compound	symmetry	case	theory	result
SiIBr₂	No. 12	-	HSE06+D3	calculated density 3.199 g/cm^3; ⟨dNN⟩ 2.259 Å; lattice parameter a 7.219 Å; unit-cell parameter b 11.93 Å; c-axis length 8.069 Å; conventional-cell β 109.8 °
VCrPt₆	No. 123	-1.5% biaxial strain in the (001) plane	r2SCAN	mean atomic volume 14.5 Å³/atom
MnFeRhGe	No. 216	-1.6% biaxial strain in the (111) plane	PBEsol	mean atomic volume 12.1 Å³/atom
Cs₃Au₂I	No. 123	-	r2SCAN	formation energy from the elements -0.87 eV per atom